Formula  Symmetry  Functional  Remark  Formation energy per atom [eV/atom]
ordered AlP0.75As0.25  P-4m2, no. 115  OFR2  -  -0.63
CaTa2O6  P4/mmm, no. 123  MACE-MPA-0 (machine-learned potential)  -  -3.15
TlCu2Bi  Pmmn  optB86b-vdW  doubtful: it includes the strain energy of another functional's geometry  0.16
ordered TiSi0.75Ge0.25S  I-42m, no. 121  DFT-LDA  -  -1.14
FrLuSe2  R-3m, no. 166  LDA+SOC  doubtful: it includes the strain energy of another functional's geometry  -1.63
In7P2Sb5  R3m, no. 160  r2SCAN meta-GGA  -  -0.23
MgMnO2  P4/mmm, no. 123  r2SCAN meta-GGA  not the ground state  -2.37
Sr2Rh  Fm-3m, no. 225  N12  -  0.11
Cu2CdSiS2Se2  C2, no. 5  MS2  doubtful: it includes the strain energy of another functional's geometry  -0.40
Cd2HgBe2Te5  R3m, no. 160  TPSS  doubtful: it includes the strain energy of another functional's geometry  -0.23
Sr4Au4Bi3Sb  P-43m, no. 215  HSE06 hybrid DFT  -  -0.78
InGaBP3  Cm, no. 8  PET-MAD-S 1.6 (machine-learned potential)  -  -0.27
Ru2CuAl  Fm-3m, no. 225  r²SCAN+rVV10  -  -0.09
Zn2GaNO2  Cmc2_1, no. 36  r2SCAN meta-GGA  -  -1.29
CaCu2InS4  I-42m  vdW-DF-cx  -  -0.94
ordered PtZr0.5Ti0.5S2Se2  C2/m, no. 12  rVV10  -  -0.80